{"formula": "AgGaSeTe", "sg": "P4mm, tetragonal", "xc": "optB88-vdW", "average Fermi velocity [10⁵ m/s]": 5.497}
{"formula": "L12 Ni₃Fe", "xc": "LAK", "remark": "doubtful", "average Fermi velocity [10⁵ m/s]": 3.982}